DFT results

| formula | space group | case | method | surface energy [J/m2] |
|---|---|---|---|---|
| Pd4GeSb | No. 62 | (111) slab | r2SCAN | 1.00 |
| HfTa3Si2 | Fmm2 | (010) surface | r2SCAN | 2.92 |
| Pd4GaGe | No. 62 | (114) slab | r2SCAN | 1.30 |
| KPN2 | I-42d | (110) surface | r²SCAN+rVV10 | 1.32 |
| CsCl-type CaHg | No. 221 | (211) slab | r²SCAN+rVV10 | 0.90 |
| La5Au2 | No. 15 | (001) slab | r2SCAN | 0.84 |
| Co7ZnSi16 | No. 225 | (331) slab, NM calculation | r2SCAN | 1.72 |
| YPt2B | No. 180 | (10-10) slab | r2SCAN | 1.83 |
| BaAg2Al3 | P6/mmm | (11-20) surface | r2SCAN | 0.80 |
| Ti2Ga5 | P4/mbm | (100) surface | r2SCAN | 1.52 |
| Hf2ZrAlN | No. 63 | (010) slab | r2SCAN | 2.29 |
| SrYCuTe3 | No. 63 | (011) slab | r²SCAN+rVV10 | 0.51 |
| potassium beryllium phosphate | No. 33 | (110) slab | r2SCAN | 0.63 |
| SrAu4Cd2 | No. 139 | (103) slab | r2SCAN | 0.85 |
| TbPdGe | No. 44 | (021) slab | r2SCAN | 1.35 |
| Na4WO5 | No. 2 | (001) slab | r2SCAN | 0.64 |
| CaAl2Si2 | No. 139 | (001) slab | r2SCAN | 0.49 |
| Ni9Ge4B2 | No. 121 | (001) slab, NM calculation | r2SCAN | 1.40 |
| β-diniobium nitride | - | (10-11) slab | r2SCAN | 2.72 |
| Pt2In3 | No. 164 | (10-10) slab | r²SCAN+rVV10 | 1.28 |
| Pd12ZnBi3 | No. 123 | (114) slab | r2SCAN | 1.07 |
| ReBe16Sn15As32 | No. 81 | (001) slab | r2SCAN | 0.90 |
| CsKSnS3 | C2/m | (010) surface | r2SCAN | 0.13 |
| K2NiF4-type C2S | - | (114) slab | r2SCAN | 1.12 |